Computed values

According to r2SCAN+U, BaCaVO(PO4)2 (P2_1/c, No. 14) (at 300 K) has a median mean free path of heat-carrying phonons of 13 nm, a median v_g of heat-carrying phonons of 2.6 km s⁻¹ and a median relaxation time τ of the heat carriers of 4.7 ps. According to r²SCAN, CuAl2Cr3Se8 (R3m, No. 160) has an energy above the convex hull of 7 meV/atom, an atomization energy per atom of 3.84 eV/atom and a mass density of 5.20 g cm⁻³. At the HSE level, the P 2p3/2 core level of Zn2VO(PO4)2 (I4cm) shows a VBM-referenced binding energy (BE) of 131.08 eV. According to r²SCAN, alpha-manganese arsenide (P6_3/mmc, No. 194) has a d_NN(Mn–As) of 2.59 Å. At the r2SCAN and r2SCAN+rVV10 level, CsTmZnTe3 (Cmcm, No. 63) shows a high-frequency dielectric constant of 6.08, an ε_0 − ε_∞ of 5.18, a refractive index (RI) of 2.47, a Δn of 0.410, a R (below E_g) of 0.179 and a high-frequency polarizability α_∞ of 31.4 Å³ per formula unit. According to HSE06 with spin–orbit coupling, negative charge carriers (e⁻) in SrBiO3 (C2/c, No. 15) has a largest ratio of power factor to scattering time at 600 K with a thermopower of at least 100 μV/K in magnitude of 16 ×10¹⁰ W/(m K² s). At the r2SCAN+rVV10 level, HgZn2Se3 (Cc) shows a calculated minimum direct energy gap of 0.87 eV and a calculated electronic band gap E_g with SOC included of 0.76 eV. According to r2SCAN+rVV10, SrMgBiF (P4/nmm, No. 129) (at 600 K) has an a-axis κ_ph within one 100 nm crystallite of 1.3 W m-1 K-1, a κ_L along b in a single 100 nm grain of 1.3 W m-1 K-1 and a c-axis lattice thermal conductivity of a single 100 nm grain of 0.76 W m-1 K-1. At the PBEsol with spin–orbit coupling level, W (Im-3m) shows a bulk resistivity at room temperature of 5.4 μΩ-cm. Measurements on it find a resistivity of 5.5 μΩ cm (293 K). According to r2SCAN+rVV10 and r2SCAN, indium(III) selenide (Imm2, No. 44) has a C11 of 68.9 GPa, a C12 of 8.1 GPa, a C13 of 20.4 GPa, a C22 of 55.0 GPa, a C23 of 23.2 GPa and a C33 of 36.9 GPa. At the HSE level, Cu 2p3/2 core electrons in delafossite copper scandium oxide (R-3m, No. 166) shows a VBM-referenced binding energy (BE) of 929.34 eV. According to r²SCAN, Cu3Nb2O8 (P-1, No. 2) has a d_NN(Nb–O) of 1.80 Å and a d_NN(Cu–O) of 1.88 Å. According to r²SCAN, Nd3NiAlS7 (P6_3, No. 173) has a d_NN(Al–S) of 2.22 Å, a d_NN(Ni–S) of 2.44 Å and a d_NN(Nd–S) of 2.84 Å. At the HSE06 with spin–orbit coupling level, scandium(III) selenide (Fddd, No. 70) shows a n_i(600 K) of 2e+14 per cm³ and a n_i(900 K) of 2.7e+16 per cm³. At the r2SCAN with spin–orbit coupling level, YBi2O4F (P4/mmm, No. 123) shows a Seebeck coefficient S_a of the undoped material at 900 K of -714 uV/K and an intrinsic S_cc(900 K) of -55 uV/K. According to r²SCAN, Ca2YSbO6 (R3, No. 146) (remark: signs depend on the cell's orientation) has a r33 (ionic) of 1.81 pm/V, a r22 (ionic) of -0.22 pm/V, a r41 (ionic) of 0.15 pm/V, a r11 (ionic) of 0.13 pm/V, a r51 (ionic) of -0.05 pm/V and a r13 (ionic) of 0.10 pm/V. According to r2SCAN with spin–orbit coupling, AuPS4 (P-1, No. 2) (remark: The undoped crystal's own electrons and holes change the coefficient by 10 μV/K or more up to 10¹⁸ per cm³ at 900 K, and the second set's often at heavier doping and lower temperature too. Those values hang on the gap, and on giving electrons and holes the same relaxation time. r2SCAN usually makes a gap too narrow. HSE06 gives these bands a gap of 1.90 eV) has an undoped Seebeck coefficient at 600 K in the density-of-states scattering model of -61 uV/K and an undoped Seebeck coefficient at 900 K in the density-of-states scattering model of 54 uV/K. According to r2SCAN+rVV10, Li2CaBr4 (C2/m, No. 12) has a mean force-constant self-term for Li of 37 N/m, a mean force-constant self-term for Ca of 83 N/m and a mean force-constant self-term for Br of 50 N/m. According to r²SCAN, AuSb(PO4)2 (C2/m, No. 12) (remark: has imaginary modes) has a frequency of the most unstable phonon mode of -87 cm-1, a maximum phonon wavenumber of 1291 cm-1 and a highest LO phonon frequency at Γ of 1289 cm-1. At the r2SCAN+U level, Co3(C2O4)(SeO3)2 (C2/m) (at 600 K) shows a frequency at which the normalised accumulated lattice thermal conductivity reaches 50% of 55 cm-1 and a frequency at which the normalised accumulated lattice thermal conductivity reaches 90% of 168 cm-1. According to r2SCAN+rVV10, vanadium monotelluride (P4/nmm, No. 129) (at 300 K) has a median phonon group velocity (heat-carrying modes, minimum-κ direction) of 1.1 km s⁻¹ and a median relaxation time τ of the heat carriers in the most thermally resistive direction of 70 ps. At the r2SCAN with spin–orbit coupling level, hole transport in YWN3 (C2/c, No. 15) shows a largest ratio of power factor to scattering time at 300 K of 5.6 ×10¹⁰ W/(m K² s), a largest ratio of power factor to scattering time at 600 K of 13 ×10¹⁰ W/(m K² s) and a largest ratio of power factor to scattering time at 900 K of 22 ×10¹⁰ W/(m K² s). According to r²SCAN, strontium dialuminate (Pmn2_1, No. 31) has a phonon contribution to the Helmholtz free energy (T = 50 K) of 84 meV/atom, a phonon contribution to the Helmholtz free energy (T = 100 K) of 83 meV/atom, a phonon contribution to the Helmholtz free energy (T = 200 K) of 74 meV/atom, a phonon contribution to the Helmholtz free energy (T = 298 K) of 60 meV/atom, a phonon contribution to the Helmholtz free energy (T = 600 K) of -16 meV/atom and a phonon contribution to the Helmholtz free energy (T = 1000 K) of -170 meV/atom. At the r²SCAN level, AgCuAl2Se4 (I-42m) shows a maximum phonon wavenumber of 408 cm-1, a highest LO phonon frequency at Γ of 407 cm-1, an average phonon frequency of 176 cm-1, a Debye temperature from the first moment of the phonon density of states of 339 K, a largest gap in the phonon spectrum of 97 cm-1 and a vibrational zero-point energy of 32.8 meV/atom.